Simulation summary

Calculations on the (100) surface of TiGaSb (space group Fdd2) (5.3 Å film) with LDA yield a surface energy of 0.98 J/m². With r²SCAN, we obtain for a neutral lithium self-interstitial in rhombohedral Li<sub>2</sub>TaNbO<sub>6</sub> (space group R3) (40-atom cell, from the pure elements) a defect formation energy of -0.37 eV. With HSE06@PBE, we obtain for the α-cristobalite-like CO<sub>2</sub> (100) surface (6.0 Å film) a calculated band gap of 6.87 eV. Calculations on rhombohedral VNiF (space group R3m) with GGA-PBE yield a density of states within about 0.2 eV of the Fermi level of 0.985 states/eV per atom, a mean Fermi velocity of 2.550 10⁵ m/s, a shear modulus (Hill average) of 26.05 GPa, a Young's modulus (Hill average) of 70.66 GPa, an elastic constant C11 of 173.9 GPa and an elastic constant C12 of 138.6 GPa.